Computed values

Formula	Case	Functional	Remark	Result
Si–La–B–O–N glass (21.5 at.% Si, 16 at.% La, 2.4 at.% B, 39.1 at.% O and 21 at.% N)	-	r²SCAN+rVV10	a learned potential made the glass	phonon heat capacity Cv(500 K) in the harmonic approximation 0.551 J g⁻¹ K⁻¹; phonon heat capacity Cv(600 K) in the harmonic approximation 0.579 J g⁻¹ K⁻¹
Hf–Si–Al–O–N glass (16 at.% Hf, 13.6 at.% Si, 10.4 at.% Al, 30 at.% O and 30 at.% N)	-	r²SCAN+rVV10	a learned potential made the glass	phonon heat capacity Cv(500 K) in the harmonic approximation 0.470 J g⁻¹ K⁻¹; phonon heat capacity Cv(600 K) in the harmonic approximation 0.494 J g⁻¹ K⁻¹
Nb2O5 glass	Ag interstitial, averaged over sites	hybrid DFT (HSE06)	this method failed its lab check; a learned potential made the glass; only 1 of 6 sites gave a value	effective Hubbard correlation energy U of the defect in the +2 charge state 0.40 eV
amorphous Al80B10Si10 oxide	-	r²SCAN with HSE06's shift	a learned potential made the glass	calculated Tauc gap 5.859 eV; n at 633 nm 1.632
Si–Al–O–N glass (28.8 at.% Si, 8.1 at.% Al, 49.9 at.% O and 13.3 at.% N)	-	r²SCAN+rVV10	a learned potential made the glass	high-frequency dielectric constant ε∞ 2.65; static relative permittivity 5.59
amorphous Zr89Hf11 oxide	-	r²SCAN+rVV10	a learned potential made the glass	high-frequency dielectric constant ε∞ 4.69; static relative permittivity 23.9
Ti16.3Ge13Si4O66.7 glass	-	r²SCAN with HSE06's shift	a learned potential made the glass	calculated Tauc gap 4.606 eV; n at 633 nm 1.899
GeSbTe glass (atomic ratio Ge:Sb:Te = 16:48:36)	-	r²SCAN+rVV10	a learned potential made the glass; this method failed its lab check; its conductivities tend to be low	kAF (T = 100 K) 0.137 W/mK; kAF (T = 150 K) 0.142 W/mK; kAF (T = 200 K) 0.144 W/mK; kAF (T = 250 K) 0.145 W/mK; kAF (T = 400 K) 0.146 W/mK; kAF (T = 500 K) 0.147 W/mK